Simulation summary

With HSE06 + transition-state theory with a kT/h prefactor, we obtain for a Si DB (Si_3 back-bonded) near SiO2/Si0.75Ge0.25(001), with Si0.75Ge0.25 strained to Si (0.8 Å into the Si0.75Ge0.25 from interface 2, total charge 0, reaction: Si• + HF → Si-F + H) (remark: one path at one site in one model; the released atom ends up bonded, not free; the products have a lower arrangement; not checked against measurements) a zero-point-corrected log10 of the reverse reaction rate in s⁻¹ at 125 °C of -3.5 and a zero-point-corrected log10 of the reverse reaction rate in s⁻¹ at 400 °C of 3.5. Calculations on a Ga dangling bond (back-bonds to two As and one O) near Al2O3 on In0.5Ga0.5As(001) with a cation-terminated surface (0.5 Å into the In0.5Ga0.5As from interface 2, the lower cation-terminated (001) face of In0.5Ga0.5As against Al2O3, total charge 0, reaction: Ga-H + HF → Ga-F + H2) with r²SCAN+rVV10 + transition-state theory with a kT/h prefactor (remark: one path at one site in one model; not checked against measurements) yield a zero-point-corrected log10 of the reverse reaction rate in s⁻¹ at 125 °C of 2.1 and a zero-point-corrected log10 of the reverse reaction rate in s⁻¹ at 400 °C of 6.8.